First-principles data

| Crystal | Theory | Remark | ΔE for host + HF(g) → host with F replacing one Ir + ½ H2(g) + Ir(s) [eV] |
|---|---|---|---|
| F-doped stepped Ir(211) (one dopant atom on the Ir site 4.6 Å below the surface) | BEEF-vdW on rescaled rev-vdW-DF2 geometries | the same calculation in rev-vdW-DF2 missed its lab check on pure metals | 4.34 |